{"formula": "NbTi2Si2", "sg": "No. 127", "case": "point defect Nb_Ti×, 30-atom supercell, referenced to the pure elements", "xc": "GGA-PBEsol", "formation energy [eV]": 0.16}